r2SCAN ΔSCF on r2SCAN+rVV10 geometries predicts that a Zr atom (in C6H18N3Zr; bonded to 3 N, and to 3 O of the surface) of the adsorbed product of the step O-H* + Zr(NMe2)4 → O-Zr(NMe2)3* + HNMe2 on (0001)-oriented α-Al₂O₃ with its surface hydroxylated to 15.3 bridging OH per nm² (surface concentration Γ = 0.73 nm⁻²) (remark: its lab check passed, but had no case like this; its calibration, in a metal, may not carry over; the product may have lower forms; less sure for a transition metal in a compound) has an EB(Zr 3d5/2) (adsorbate-free surface E_vac = 0, calibrated to one experimental line) of 184.56 eV.
PBEsol ΔSCF on r2SCAN+rVV10 geometries predicts that a surface Zr atom (bonded to 6 O, and to O of the adsorbate; 1.3 Å below the adsorbate-free surface's top heavy atom) beside intact adsorbed EtOH on bare monoclinic ZrO2(-111) (coverage 0.75 per nm²) (remark: its lab check passed, but had no case like this; its calibration, in a metal, may not carry over; less sure for a transition metal in a compound) has an EB(Zr 3d5/2) (adsorbate-free surface E_vac = 0, calibrated to one experimental line) of 186.46 eV.
PBEsol ΔSCF on r2SCAN+rVV10 geometries predicts that a Zr atom (bonded to 3 N and 5 C, and to Si of the surface) of intact adsorbed ZrCp(NMe2)3 on bare Si(100), with buckled dimers (p(2×2)) (coverage 0.85 per nm²) (remark: its lab check passed, but had no case like this; partly dissociated, with a bond stretched by over 18%; its calibration, in a metal, may not carry over; less sure, as electrons probably drifted into a level that the hole pulls down; less sure for a transition metal in a compound) has an EB(Zr 3d5/2) (adsorbate-free surface E_vac = 0, calibrated to one experimental line) of 185.95 eV.
HSE06 ΔSCF on r2SCAN+rVV10 geometries predicts that a Zr atom (in C6H18N3Zr; bonded to 3 N, and to 2 O of the surface) of the adsorbed product of the step O-H* + Zr(NMe2)4 → O-Zr(NMe2)3* + HNMe2 on hydroxylated monoclinic HfO2(-111), with 2.3 terminal OH and 2.3 bridging OH per nm² (coverage 0.76 per nm²) (remark: its lab check passed, but had no case like this; its calibration, in a metal, may not carry over; the product may have lower forms; less sure for a transition metal in a compound) has an EB(Zr 3d5/2) (adsorbate-free surface E_vac = 0, calibrated to one experimental line) of 185.76 eV.
PBEsol ΔSCF on r2SCAN+rVV10 geometries gives a Zr atom (bonded to 4 N) of gaseous tetrakis(dimethylamido)zirconium (Zr(NMe2)4) (free molecule) (remark: its lab check passed, but lacked some of these elements; its calibration, in a metal, may not carry over; less sure for a transition metal in a compound) a Zr 3d5/2 XPS binding energy on the vacuum scale with single-line experimental calibration of 184.93 eV.
r2SCAN ΔSCF on r2SCAN+rVV10 geometries gives a Zr atom (in Cl2H2NZr; bonded to N and 2 Cl, and to 4 N of the surface) of the adsorbed product of the step N-ZrCl3* + NH3 → N-ZrCl2(NH2)* + HCl (earlier: ZrCl4 binds at N-H and loses Cl as HCl) on β-Si₃N₄(0001) surface with 6.0 NH₂ and 6.0 NH groups per nm² (surface concentration Γ = 0.67 nm⁻²) (remark: its lab check passed, but had no case like this; its calibration, in a metal, may not carry over; the product may have lower forms; less sure for a transition metal in a compound) an EB(Zr 3d5/2) (adsorbate-free surface E_vac = 0, calibrated to one experimental line) of 184.97 eV.
PBEsol ΔSCF on r2SCAN+rVV10 geometries gives a Zr atom (in C16H42N4Zr; bonded to 4 N, and to O of the surface) of reacted Zr(NEt2)4 (turned into C16H42N4Zr (with H2 from the slab, on O)) on hydroxylated α-cristobalite SiO₂(101) (single silanols, 4.9 OH/nm²) (surface concentration Γ = 0.61 nm⁻²) (remark: its lab check passed, but had no case like this; its calibration, in a metal, may not carry over; other products may be lower; less sure for a transition metal in a compound) an EB(Zr 3d5/2) (adsorbate-free surface E_vac = 0, calibrated to one experimental line) of 186.56 eV.
r2SCAN ΔSCF on r2SCAN+rVV10 geometries predicts that a Zr atom (bonded to 4 N, and to O and Ru of the surface) of intact adsorbed Zr(NMe2)4 on Ru(0001), with a quarter layer of O in hcp hollows (2×2) (coverage 0.99 per nm²) (remark: its lab check passed, but had no case like this; its calibration, in a metal, may not carry over; less sure for a transition metal in a compound) has a Zr 3d5/2 core-level binding energy (CLBE, Fermi-level reference, aligned to one measured peak) of 180.22 eV.
HSE06 ΔSCF on r2SCAN+rVV10 geometries gives a Zr atom (bonded to 3 N and 5 C, and to O of the surface) of intact adsorbed ZrCp(NMe2)3 on bare amorphous InGaZnO4 (coverage 0.86 per nm²) (remark: its lab check passed, but had no case like this; one small patch, and a learned potential made the glass; its calibration, in a metal, may not carry over; at best metastable, as a reacted form is lower; less sure for a transition metal in a compound) an EB(Zr 3d5/2) (adsorbate-free surface E_vac = 0, calibrated to one experimental line) of 186.84 eV.